Computed values

bare Si(100) p(2×2) surface with tilted dimers, Cl atom (in Cl2Nb; bonded to Nb; one of 2 alike) of reacted NbCl5 (split into Cl2Nb (on Si) and 3 × Cl (on Si)), adsorbed at a surface density of 0.85 × 10¹⁴ per cm² | r2SCAN ΔSCF on r2SCAN+rVV10 geometries (remark: not checked against measurements; other products may be lower) | initial-state Cl 2p3/2 core-level shift vs. Cl bonded to Nb in gas-phase NbCl5, averaged over 5 such atoms: -0.12 eV
Ir(111) (clean surface), Cl atom (bonded to In) of intact adsorbed InCl3, adsorbed at a surface density of 0.98 × 10¹⁴ per cm² | r2SCAN ΔSCF on r2SCAN+rVV10 geometries (remark: not checked against measurements; at best metastable, as a reacted form is lower) | Cl 2p3/2 BE shift, initial-state part (adsorbate-free surface WF added, reference: Cl bonded to In in gas-phase InCl3): -0.69 eV
clean h-La2O3(0001) surface, Cl atom (bonded to Mo) of intact adsorbed MoO2Cl2, adsorbed at a surface density of 0.83 × 10¹⁴ per cm² | r2SCAN ΔSCF on r2SCAN+rVV10 geometries (remark: not checked against measurements) | Cl 2p3/2 binding-energy shift excluding final-state relaxation, relative to Cl bound to Mo in gaseous MoO2Cl2: -2.33 eV
Si0.5Ge0.5(100)-(2×1):Cl with one Cl per dimer atom, Cl atom (in Cl2MoO2; bonded to Mo; one of 2 alike) of reacted MoO2Cl2 (turned into Cl3MoO2 (with Cl from the slab, on Si)), adsorbed at a surface density of 0.82 × 10¹⁴ per cm² | r2SCAN ΔSCF on r2SCAN+rVV10 geometries (remark: not checked against measurements; one random arrangement of the alloy; other products may be lower) | Cl 2p3/2 binding-energy shift excluding final-state relaxation, relative to Cl bound to Mo in gaseous MoO2Cl2: -0.42 eV
hydroxylated wurtzite ZnO(0001) (5.6 bridging OH/nm²), Cl atom (bonded to 2 F, and to O of the surface) of intact adsorbed ClF3, adsorbed at a surface density of 0.92 × 10¹⁴ per cm² | r2SCAN ΔSCF on r2SCAN+rVV10 geometries (remark: not checked against measurements; the slab has an unscreened polarization field; partly dissociated, with a bond stretched by over 18%; at best metastable, as a reacted form is lower; a bond of the surface opens) | initial-state Cl 2p3/2 chemical shift referenced to Cl bonded to 3 F atoms in the free ClF3 molecule: -3.23 eV
bare monoclinic ZrO2(-111), Cl atom (in Cl5W; bonded to W, and to Zr of the surface; one of 2 alike) of reacted WCl6 (split into Cl5W (on O and Zr) and Cl (on Zr)), coverage 0.75 per nm² | r2SCAN ΔSCF on r2SCAN+rVV10 geometries (remark: not checked against measurements; other products may be lower) | Cl 2p3/2 binding-energy shift excluding final-state relaxation, relative to Cl bound to W in gaseous WCl6: -0.31 eV
clean bixbyite In2O3(111) surface, Cl atom (bonded to Mo) of intact adsorbed MoO2Cl2, adsorbed at a surface density of 0.56 × 10¹⁴ per cm² | r2SCAN ΔSCF on r2SCAN+rVV10 geometries (remark: not checked against measurements; at best metastable, as a reacted form is lower) | Cl 2p3/2 binding-energy shift excluding final-state relaxation, relative to Cl bound to Mo in gaseous MoO2Cl2: -0.95 eV